{"compound": "Nb5B6", "space_group": "Cmmm, No. 65", "system": "dilute C solute", "method": "r2SCAN meta-GGA", "heat of solution of C on B's site [eV]": 1.05, "heat of solution of C on B's site at saturation [eV]": 1.48, "change of volume by one atom of C on B's site [Å³]": -2.0}